{"compound": "interstitial F at the coincidence interface of Si-terminated CoSi2(111) with N-terminated wurtzite AlN(000-1)", "system": "most stable interstitial site, one solute atom per 1.10 nm², matched at 9:13 surface cells, rotated by 13.9°, AlN strained by 0.7% and 0.7%", "method": "DFT-r2SCAN", "remark": "not checked against measurements; an idealized interface, with no sites tried inside the AlN", "segregation energy from its most stable form, which pushes one Co off its site into an interstice, in bulk CoSi2 (negative if bound) [eV]": -1.85}